Simulation summary

formula; case; functional; remark; ΔΦe, positive for increasing effective work function [eV]
substitutional C at the O site in amorphous Al2O3 between two Mo(110) electrodes; topmost electrode plane facing the oxide at interface 1, 1 Al + 3 Mo ligands, Ns = 8.9×10¹³ cm⁻²; LAK; "one site in one model; the defect moves or rebonds away from this site; another form of the defect shifts it differently; only its sign was checked against measurements"; 0.04
Al in place of Hf in a stack of (001) monoclinic HfO2 between (111) TiN electrodes; 6-fold O-coordinated site in m-HfO2, 3.1 Å from the electrode's outermost plane at interface 1, 6.3×10¹³ cm⁻²; DFT-r2SCAN; "one site in one model; only its sign was checked against measurements"; 0.01
Si on Hf's site in a stack of monoclinic HfO2(010) between Pt(111) electrodes; 7-fold O-coordinated site in m-HfO2, 3.2 Å from the electrode's outermost plane at interface 1, 9.4×10¹³ cm⁻²; DFT-PBEsol; "one site in one model; the defect moves or rebonds away from this site; only its sign was checked against measurements"; -0.12
interstitial F atom in a stack of orthorhombic Hf0.5Zr0.5O2 sandwiched between W(001) electrodes; interface #1, 1.9 Å from the electrode's outermost atomic layer, 7.5×10¹³/cm²; DFT-r2SCAN; "one site in one model; only its sign was checked against measurements"; -0.03
Al_Zr in the TiN(001)–m-ZrO2(010)–TiN(001) capacitor stack with 5.5 surplus O per nm²; 7-fold O-coordinated site in m-ZrO2, 3.4 Å from the electrode's outermost plane at interface 1, 9.2×10¹³ cm⁻²; LAK; "one site in one model; the defect moves or rebonds away from this site; includes a wider rearrangement of the stack; only its sign was checked against measurements"; 0.04
O-for-N substitution in the TiN(001)/a-Ta2O5/TiN(001) stack; electrode side of interface 1, 4.2 Å from the interface, 6 Ti neighbours, 8.6×10¹³ /cm²; DFT-r2SCAN; "one site in one model; the oxide holds a little charge at the Fermi level; only its sign was checked against measurements"; 0.02
V_O in an W(110)/m-HfO2(010)/W(110) stack with 5.6 extra O atoms per nm²; interface 2, 1.9 Å from the electrode's outermost plane, site bonded to 2 Hf and 1 W, 9.4×10¹³ /cm²; DFT-r2SCAN; "one site in one model; only its sign was checked against measurements"; -0.09
H_i in an m-HfO2(001) stack with TaN(001) electrodes on both sides; in the electrode, 3.3 Å from interface 1, 7.5×10¹³ cm⁻²; LAK; "one site in one model; includes a wider rearrangement of the stack; only its sign was checked against measurements"; 0.00